Calculated properties

compound, symmetry, system, functional, remark, average carrier speed at the Fermi level [×10⁵ m/s]
In1 Ni2 Ti2, No. 136, geometry optimized at the r²SCAN level, hybrid DFT (HSE06), -, 3.96
Ge3 La1 Ti1, No. 194, geometry optimized at the r²SCAN level, hybrid DFT (HSE06), -, 6.16
NiAs-type NbS, No. 194, geometry optimized at the r²SCAN level, DFT (r2SCAN), the lattice has imaginary phonons at 295 K in one or more functionals, 6.48
Hf2 In1 Pd2, No. 127, geometry optimized at the r²SCAN level, DFT-PBEsol, -, 4.84
Ca3 Ir4 Si4, No. 217, geometry optimized at the r²SCAN level, DFT-PBEsol, -, 3.08
Ba1 Ge3 Rh1, No. 107, geometry optimized at the r²SCAN level, DFT-PBEsol, -, 6.16
ScAuSi, P-6m2, r2SCAN structure, r²SCAN + SOC, -, 4.66
Ge3 Ti5, No. 193, geometry optimized at the r²SCAN level, r²SCAN + SOC, -, 2.71
Ge1 Rh1 Zr1, No. 62, "at the r2SCAN equilibrium geometry, lattice constants ordered b < a < c", DFT (r2SCAN), -, 3.24
WC-type NbN, P-6m2, r2SCAN structure, DFT-PBEsol, -, 3.16
Ca1 Ge2 Rh2, No. 139, geometry optimized at the r²SCAN level, LAK, -, 7.32
B2 C2 La1, No. 127, geometry optimized at the r²SCAN level, DFT (r2SCAN), -, 7.78
Au4 In6 K1, No. 187, geometry optimized at the r²SCAN level, DFT-PBEsol, -, 9.00
Ca7 Ni4 Sn13, No. 83, geometry optimized at the r²SCAN level, LAK, -, 4.30
Ca2 Ge1 Pd3, No. 166, geometry optimized at the r²SCAN level, DFT-PBEsol, -, 6.92
Ga1 P1 Pt5, No. 123, geometry optimized at the r²SCAN level, LAK, the lattice has imaginary phonons at 295 K in one or more functionals, 6.88